DFT results

At the RPBE on r²SCAN+rVV10 geometries level, single Nb atom on freestanding pristine monolayer 1H-MoTe2 (remark: not checked against measurements; the top is a crossing of two electronic states; a trap on the path costs more to leave; assumes that the spin changes freely) shows an Eb for penetration through the sheet, from the landing site of 0.66 eV.
According to r²SCAN+rVV10, single Co atom on Se-deficient freestanding monolayer 1T-HfSe2, with a closest pair of Se atoms removed from the top and bottom surfaces (remark: not checked against measurements; the empty opening is metastable; leaving the opening costs more) has an Eb for penetration through the sheet, from the landing site of 1.33 eV.
According to r²SCAN+rVV10, single Pd atom on S-deficient freestanding monolayer 1T-TiS2, with a closest pair of S atoms removed from the top and bottom surfaces (remark: not checked against measurements; the empty opening is metastable; a trap on the path costs more to leave; assumes that the spin changes freely) has an Eb for penetration through the sheet, from the landing site of 0.33 eV.
At the r²SCAN+rVV10 level, one Rh atom on free-standing single-layer trigonal-prismatic (1H) MoS2 with one top-face S vacancy, at 6% biaxial tensile strain (remark: not checked against measurements; leaving the opening costs more) shows a crossing barrier from the upper face to the lower face, with the landed adatom as initial state of 1.32 eV and a permeation barrier through the sheet from the lower side, relative to the adsorption site where the atom lands of 1.32 eV.
At the rev-vdW-DF2 on r²SCAN+rVV10 geometries level, one Pt atom on free-standing pristine graphene (remark: not checked against measurements) shows an Eb for penetration through the sheet, from the landing site of 8.66 eV.
At the r²SCAN+rVV10 level, single In adatom on suspended graphene with a 555-777 divacancy (3 pentagons, 3 heptagons) (remark: not checked against measurements) shows an Eb for penetration through the sheet, from the landing site of 7.19 eV.
According to r²SCAN+rVV10, single Ta atom on S-deficient freestanding monolayer 1T-PtS2, with a closest pair of S atoms removed from the top and bottom surfaces (remark: not checked against measurements; may not be converged; the empty opening is metastable; a trap on the path costs more to leave) has an Eb for penetration through the sheet, from the landing site of 0.42 eV.
At the r²SCAN+rVV10 level, Ir single atom + V_S(top) in free-standing 1T-SnS2 monolayer (remark: not checked against measurements; from below, a trap on the path costs more to leave) shows a crossing barrier from the upper face to the lower face, with the landed adatom as initial state of 1.74 eV and a permeation barrier through the sheet from the lower side, relative to the adsorption site where the atom lands of 1.93 eV.
At the HSE06+rVV10 on r²SCAN+rVV10 geometries level, one Pt atom on free-standing monolayer 1H-MoS2 with two neighbouring empty S columns (remark: not checked against measurements; leaving the opening costs more) shows an Eb for penetration through the sheet, from the landing site of 1.41 eV.
According to rev-vdW-DF2 on r²SCAN+rVV10 geometries, one Al atom on free-standing monolayer 1H-WS2 with a vacancy of one W and three of its S neighbours (cut from the upper face) (remark: not checked against measurements; leaving the opening costs more) has a crossing barrier from the upper face to the lower face, with the landed adatom as initial state of 1.40 eV and a permeation barrier through the sheet from the lower side, relative to the adsorption site where the atom lands of 0.01 eV.
At the rev-vdW-DF2 on r²SCAN+rVV10 geometries level, one tin atom on free-standing monolayer 1H-MoS2 with a vacancy of one molybdenum and three of its sulfur neighbours (cut from the upper face) (remark: not checked against measurements; leaving the opening costs more) shows a crossing barrier from the upper face to the lower face, with the landed adatom as initial state of 0.48 eV and a permeation barrier through the sheet from the lower side, relative to the adsorption site where the atom lands of 0.78 eV.
At the r²SCAN+rVV10 level, one Sn atom on free-standing monolayer h-BN with a four-atom hole (one B and its three neighbours) (remark: not checked against measurements; a trap on the path costs more to leave; assumes that the spin changes freely) shows an Eb for penetration through the sheet, from the landing site of 1.32 eV.